[r2SCAN meta-GGA] Pr2Al2Ge [Cmcm]: E_f = -0.7 eV per atom
[r2SCAN meta-GGA] LiSbF6 [R-3]: E_f = -2.7 eV per atom
[r2SCAN meta-GGA] Y3Ni4As4 [Immm]: E_f = -1.0 eV per atom
[r2SCAN meta-GGA] Ca4Ta2O9 [P-3c1]: E_f = -3.3 eV per atom
[r2SCAN meta-GGA] Ta4GaB [Cmcm]: E_f = -0.3 eV per atom
[r2SCAN meta-GGA] MgHg4Te5 [I-4]: E_f = -0.4 eV per atom
[r2SCAN meta-GGA] HT-TiPtGe [Pnma], no spin: E_f = -0.8 eV per atom
[r2SCAN meta-GGA] Ti8C2N [C2/m]: E_f = -0.7 eV per atom
[r2SCAN+rVV10] BaSn3S4 [Pm]: E_f = -1.0 eV per atom
[r2SCAN meta-GGA] Nb54O [P4/mmm], non-spin-polarized: E_f = -0.1 eV per atom
[HSEsol] AgCu7In8Te16 [I-4]: E_f = -0.4 eV per atom
[vdW-DF3-opt2] Y2BC [C2/m]: E_f = -0.5 eV per atom